Co₃Al₄ intermetallic (C2/m) | r2SCAN | density of states within about 0.4 eV of the Fermi level: 0.666 states/eV per atom
Mg₄LaY intermetallic (F4̄3m), Hf dopant on an Y site (HfY), 1 of 8 replaced | PBEsol | density of states within about 0.4 eV of the Fermi level: 1.062 states/eV per atom
Sc₃Hf₂ZrIr₆ intermetallic (Cmmm) | HSE06 | density of states within about 0.4 eV of the Fermi level: 0.338 states/eV per atom | energy of mixing from ScHfIr2 and ScZrIr2 in the P4/mmm structure: 1.037 meV/atom
V₂Pt₉Ag intermetallic (P4/mmm), neutral Pt vacancy defect (Va_Pt) (site 2 of 4), 24-atom simulation cell | PBEsol | density of states within about 0.4 eV of the Fermi level: 0.971 states/eV per atom | spin polarisation near the Fermi level: 15.03 % | net spin moment of the cell: 0.915 μB | largest spin moment on one atom: 0.309 μB
VRu₂Zn intermetallic (P4/mmm) | PBEsol | density of states within about 0.4 eV of the Fermi level: 0.707 states/eV per atom
SmZn₂Al₂ (I4/mmm), neutral Al antisite on the Sm site, 25-atom cell | PBEsol (remark: not the ground state) | density of states within about 0.4 eV of the Fermi level: 1.565 states/eV per atom | spin polarisation near the Fermi level: 75.92 % | net spin moment of the cell: 23.12 μB | largest spin moment on one atom: 5.581 μB
barium scandium niobium oxide (Ba₃ScNb₂O₉) (P3̄m1), Cs dopant on a Ba site (CsBa) (site 2 of 2), 1 of 6 replaced | r2SCAN | density of states within about 0.4 eV of the Fermi level: 0.169 states/eV per atom
LiPd2 (Fd-3m), neutral Pd-on-Li antisite, 24-atom cell | r2SCAN | density of states within about 0.4 eV of the Fermi level: 0.573 states/eV per atom
titanium tantalum niobium carbide (Ti₂TaNbC₂) (P3m1), neutral Nb vacancy defect (VNb) (site 1 of 2), 48-atom simulation cell | HSE06 | density of states within about 0.4 eV of the Fermi level: 0.539 states/eV per atom
IrGaAl₄ intermetallic (Fddd), Fe dopant on an Ir site (FeIr), 1 of 4 replaced | vdW-DF2 | density of states within about 0.4 eV of the Fermi level: 0.395 states/eV per atom
Sr₄Pt₂Cd₆AlGa₇ (I4̄2m) | MS1 | density of states within about 0.4 eV of the Fermi level: 0.436 states/eV per atom
Sc₄Ga₂CN (P3̄m1), neutral antisite Ga on the Sc sublattice (GaSc) (next to 3 N), 32-atom simulation cell | PBEsol | density of states within about 0.4 eV of the Fermi level: 0.488 states/eV per atom
Zn₂Cu₂Sn₃SiP₈ (C2) | WC | density of states within about 0.4 eV of the Fermi level: 0.366 states/eV per atom
Y7Co2Te2 (Imm2), P substituting for Te (8-fold site), 1 in 6 | r2SCAN+rVV10+SOC | density of states within about 0.4 eV of the Fermi level: 0.863 states/eV per atom
Mn5Fe3 (Cmmm) | r2SCAN (remark: doubtful: the cell may not be fully relaxed) | density of states within about 0.4 eV of the Fermi level: 0.976 states/eV per atom | spin polarisation near the Fermi level: -13.41 % | largest spin moment on one atom: 3.402 μB
V3Mo5N8 (P-3m1), As substituting for N (next to 3 Mo and 3 V), 1 in 16 | r2SCAN | density of states within about 0.4 eV of the Fermi level: 0.455 states/eV per atom